At the transition-state theory with Eckart tunneling on ωB97M-V//ωB97X-D3(BJ) level, the gas-phase reaction HfCpCl3 + SiH(OSiH3)3 → HfHCpCl2 + SiCl(OSiH3)3 (second reactant: a molecular model of a hydride; surface modeled: silica) (remark: not checked against measurements; another of the model's groups binds in the highest saddle, which may lie too low) shows a log10 k at 100 °C (high-pressure limit, k in cm³ molecule⁻¹ s⁻¹) of -27.5, a log10 k at 200 °C (high-pressure limit, k in cm³ molecule⁻¹ s⁻¹) of -25.4, a log10 k at 300 °C (high-pressure limit, k in cm³ molecule⁻¹ s⁻¹) of -24.0 and a log10 k at 400 °C (high-pressure limit, k in cm³ molecule⁻¹ s⁻¹) of -23.0.
At the transition-state theory with Eckart tunneling on PBE0-D3(BJ)//ωB97X-D3(BJ) level, the gas-phase silylation Ru(CH3)Cp(CO)2 + SiH4 → Ru(SiH3)Cp(CO)2 + CH4 (remark: not checked against measurements; part of the path wasn't followed, so the barrier may be higher) shows a log10 k at 100 °C (high-pressure limit, k in cm³ molecule⁻¹ s⁻¹) of -32.7, a log10 k at 200 °C (high-pressure limit, k in cm³ molecule⁻¹ s⁻¹) of -28.5, a log10 k at 300 °C (high-pressure limit, k in cm³ molecule⁻¹ s⁻¹) of -25.7 and a log10 k at 400 °C (high-pressure limit, k in cm³ molecule⁻¹ s⁻¹) of -23.7.
According to transition-state theory with Eckart tunneling on PW6B95-D3(BJ)//ωB97X-D3(BJ), the vapor-phase ligand metathesis of TiBr<sub>4</sub> with Al(C<sub>2</sub>H<sub>5</sub>)<sub>3</sub> giving Ti(C<sub>2</sub>H<sub>5</sub>)Br<sub>3</sub> and Al(C<sub>2</sub>H<sub>5</sub>)<sub>2</sub>Br (remark: not checked against measurements; overstated, as the saddle lies below the reactants) has a log10 k at 100 °C (high-pressure limit, k in cm³ molecule⁻¹ s⁻¹) of -12.5, a log10 k at 200 °C (high-pressure limit, k in cm³ molecule⁻¹ s⁻¹) of -13.2, a log10 k at 300 °C (high-pressure limit, k in cm³ molecule⁻¹ s⁻¹) of -13.6 and a log10 k at 400 °C (high-pressure limit, k in cm³ molecule⁻¹ s⁻¹) of -13.9.
At the transition-state theory with Eckart tunneling on PW6B95-D3(BJ)//ωB97X-D3(BJ) level, the vapor-phase conversion of NbF<sub>5</sub> to Nb(CH<sub>3</sub>CH(CH<sub>3</sub>)O)F<sub>4</sub> by protonolysis with CH<sub>3</sub>CH(CH<sub>3</sub>)OH (byproduct HF) (remark: the same calculation in ωB97M-V missed its lab check on rates; overstated, as the saddle lies below the reactants) shows a log10 k at 100 °C (high-pressure limit, k in cm³ molecule⁻¹ s⁻¹) of -14.6, a log10 k at 200 °C (high-pressure limit, k in cm³ molecule⁻¹ s⁻¹) of -14.7, a log10 k at 300 °C (high-pressure limit, k in cm³ molecule⁻¹ s⁻¹) of -14.8 and a log10 k at 400 °C (high-pressure limit, k in cm³ molecule⁻¹ s⁻¹) of -14.8.